First-principles data

Calculations on a neutral indium vacancy in ordered Cd0.5Zn0.5In2O4 [F-43m, No. 216] (28-atom cell) with PBEsol yield a net spin magnetization integrated over the cell of 3 μ_B and a largest single-site spin moment (m_max) of 0.438 μ_B.
With PBEsol, we obtain for substitutional iridium on the palladium site (site 2 of 2) in PdSeS [P2_1/c, No. 14] (25% Ir) a computed HOMO-LUMO energy gap ΔEHL of 0.000 eV.